| crystal | system | functional | remark | transition-state energy (relative to the free gas and the empty glass) [eV] |
|---|---|---|---|---|
| SiO$_2$ glass | reaction Si-O + NH3 → Si-NH2 + H-O of one molecule with one Si-O bond, site selected as typical, Si–O distance 1.63 Å, first shell of 4 O for the attacked Si and 2 Si for the leaving O, Si–O–Si = 126° | rev-vdW-DF2 on r2SCAN+rVV10 geometries | barely checked against measurements; a learned potential made the glass; probably about 0.2 eV too low, to judge by coupled cluster on molecules | 1.55 |